Calculated properties

Within r2SCAN, the point defect N_i in gallium arsenide (GaAs) (in the q = -1 charge state) (remark: such values missed their lab check; one k-point can split like atoms by about 0.3 eV) is found to have an As 3d initial-state CLS (binding-energy scale, perfect-crystal reference) of one atom at a distance of 1.8 Å from the defect centre of -0.83 eV, an As 3d binding-energy shift from the defect-free crystal in the initial-state approximation (average of 3 atoms 3.4 Å from the defect center) of -0.32 eV, an As 3d initial-state CLS (binding-energy scale, perfect-crystal reference) of one atom at a distance of 3.5 Å from the defect centre of -0.31 eV, an As 3d initial-state CLS (binding-energy scale, perfect-crystal reference) of one atom at a distance of 3.9 Å from the defect centre of -0.12 eV, an As 3d initial-state CLS (binding-energy scale, perfect-crystal reference) of one atom at a distance of 4.0 Å from the defect centre of -0.32 eV and an As 3d binding-energy shift from the defect-free crystal in the initial-state approximation (average of 2 atoms 4.1 Å from the defect center) of -0.15 eV.